First-principles data

We ran r2SCAN+rVV10 on C2H5KN3O4PS (space group P-1) and found that its elastic stiffness C45 is 2.5 GPa, its elastic stiffness C46 is 0.6 GPa and its elastic stiffness C56 is -2.1 GPa.

We ran r2SCAN on tetragonal Hf3Ir5B2 (space group P4/mbm) and found that its elastic stiffness C11 is 466 GPa, its elastic stiffness C12 is 176 GPa, its elastic stiffness C13 is 178 GPa, its elastic stiffness C33 is 450 GPa, its elastic stiffness C44 is 126 GPa and its elastic stiffness C66 is 166 GPa.

When monoclinic ZrTi3Si4 (space group Pm) is calculated with r2SCAN, the elastic stiffness C46 is -3.2 GPa.

When monoclinic PdSnP (space group P2_1/c) is calculated with r2SCAN, the elastic stiffness C11 is 127 GPa, the elastic stiffness C12 is 55.2 GPa, the elastic stiffness C13 is 111 GPa, the elastic stiffness C22 is 236 GPa, the elastic stiffness C23 is 75.9 GPa and the elastic stiffness C33 is 168 GPa.

We ran r2SCAN on monoclinic NiPt3 (space group C2/m) and found that its elastic stiffness C11 is 370 GPa, its elastic stiffness C12 is 161 GPa, its elastic stiffness C13 is 188 GPa, its elastic stiffness C22 is 406 GPa, its elastic stiffness C23 is 190 GPa and its elastic stiffness C33 is 342 GPa.

We ran r2SCAN+rVV10 on In2(SO4)3·5H2O (space group P-1) and found that its elastic stiffness C11 is 44.6 GPa, its elastic stiffness C12 is 25.8 GPa, its elastic stiffness C13 is 23.2 GPa, its elastic stiffness C22 is 60.3 GPa, its elastic stiffness C23 is 22.9 GPa and its elastic stiffness C33 is 55.9 GPa.

We ran r2SCAN on monoclinic Na2US3 (space group C2/m) and found that its elastic stiffness C11 is 84.2 GPa, its elastic stiffness C12 is 28.7 GPa, its elastic stiffness C13 is 21.4 GPa, its elastic stiffness C22 is 85.2 GPa, its elastic stiffness C23 is 21.5 GPa and its elastic stiffness C33 is 61.0 GPa.

We ran r2SCAN+U on MgVSiO5 (space group P1) and found that its elastic stiffness C11 is 283 GPa, its elastic stiffness C12 is 110 GPa, its elastic stiffness C13 is 71.3 GPa, its elastic stiffness C22 is 264 GPa, its elastic stiffness C23 is 85.4 GPa and its elastic stiffness C33 is 212 GPa.

When GdNi2O4 (space group C2/c) is calculated with r2SCAN+U, the elastic stiffness C44 is 73.2 GPa, the elastic stiffness C55 is 78.9 GPa, the elastic stiffness C66 is 69.5 GPa, the elastic stiffness C15 is 33.7 GPa, the elastic stiffness C25 is 15.1 GPa and the elastic stiffness C35 is -3.2 GPa.

When rhombohedral Mg4Zn2Ga (space group R-3m) is calculated with r2SCAN (remark: elastically unstable), the elastic stiffness C11 is 73.5 GPa, the elastic stiffness C12 is 46.9 GPa, the elastic stiffness C13 is 26.3 GPa, the elastic stiffness C33 is 78.5 GPa, the elastic stiffness C44 is 15.4 GPa and the elastic stiffness C14 is -15.3 GPa.

When face-centered cubic neodymium is calculated with r2SCAN, the elastic stiffness C11 is 45.6 GPa, the elastic stiffness C12 is 27.3 GPa and the elastic stiffness C44 is 25.0 GPa.

When Nd2MgTiO6 (space group P21/c) is calculated with r2SCAN, the elastic stiffness C46 is 0.7 GPa.

When orthorhombic Rh2CuZn3 (space group Cmmm) is calculated with r2SCAN, the elastic stiffness C44 is 108 GPa, the elastic stiffness C55 is 115 GPa and the elastic stiffness C66 is 48.1 GPa.

When monoclinic Au7Sb (space group C2/m) is calculated with r2SCAN, the elastic stiffness C11 is 166 GPa, the elastic stiffness C12 is 130 GPa, the elastic stiffness C13 is 121 GPa, the elastic stiffness C22 is 143 GPa, the elastic stiffness C23 is 126 GPa and the elastic stiffness C33 is 116 GPa.

When CaZn2Al (space group Cmcm) is calculated with r2SCAN, the elastic stiffness C11 is 119 GPa, the elastic stiffness C12 is 30.9 GPa, the elastic stiffness C13 is 46.4 GPa, the elastic stiffness C22 is 113 GPa, the elastic stiffness C23 is 30.2 GPa and the elastic stiffness C33 is 98.4 GPa.

We ran r2SCAN on rhombohedral lithium hexafluoroarsenate (space group R-3) and found that its elastic stiffness C15 is -2.2 GPa.